DFT results

When the C$_\text{O}$-H$_\text{i}$ associate in monoclinic hafnium(IV) oxide (P2$_{1}$/c, No. 14) (at the O site with 3 Hf neighbors (average distance 2.08 Å), spin moment 1 μB in the +2 charge state and 0 μB in the +1 charge state) is calculated with DFT (r2SCAN) (remark: it has rearranged away from the named sites; one charge is never the lowest (negative U); such values missed their lab check), the PL FWHM (0 K, electron capture, initial charge +2) is 0.52 eV.